Calculated properties

1. (100)-oriented Cr3NAs surface (I4/mcm, no. 140), film thickness 10.5 Å: r2SCAN meta-GGA (remark: doubtful: the cells may be in different spin or electronic states, so their differences needn't come from the stated change) magnetic moment 1.20 μB per atom
2. (010)-oriented KSr2RuO5 surface (Immm, no. 71), film thickness 6.1 Å: r2SCAN meta-GGA (remark: not the ground state) magnetic moment 0.33 μB per atom
3. FeNiGe (P-62m, no. 189): r2SCAN+rVV10 magnetic moment 0.84 μB per atom
4. (001)-oriented monoclinic europous iodide surface, film thickness 7.7 Å: DFT (PBEsol) magnetic moment 2.33 μB per atom